SiS2 (space group Pna21, no. 33) / HSE06+D3(BJ) (remark: doubtful: it includes the strain energy of another functional's geometry) / total energy with respect to the I-42d structure 25.14 meV per atom
CuAu-ordered InCuTe2 / rev-vdW-DF2 (remark: doubtful: it includes the strain energy of another functional's geometry) / total energy with respect to the I-42d structure 4.93 meV per atom
AgGaSe2 (space group Pmn21) / PET-OMAD-S (machine-learned potential) / total energy with respect to the I-42d structure 72.42 meV per atom
GeS2 (space group Pa-3) / LDA (remark: doubtful: it includes the strain energy of another functional's geometry) / total energy with respect to the I-42d structure 201.6 meV per atom